DFT results

Compound & Symmetry & Case & Functional & Remark & Activation energy for migration under -2% biaxial strain in the (001) plane [eV] \\
\hline
GaN & - & interstitial K diffusion, path: the lowest for long-range travel within one plane, charge +1 & DFT-r2SCAN & a rival form or path lies close; it may have changed its form; not checked against measurements & 0.844 \\
InGaZnO4 & P2/m, no. 10 & interstitial Fe diffusion, with its cations ordered, path: the lowest for long-range travel along one line, charge +3 & DFT-r2SCAN & the supercell may bias an open shell's anisotropy; it may have changed its form; not checked against measurements & 1.145 \\